DFT results

DFT-PBEsol predicts that a rhombohedral Pb2CGe(11-20) slab (No. 160) (4.9 Å thin film) has a ⟨d_NN⟩ of 2.214 angstrom, a vertical distance between the film's topmost and bottommost nuclei of 3.477 angstrom and a shortest interatomic distance of 1.367 angstrom.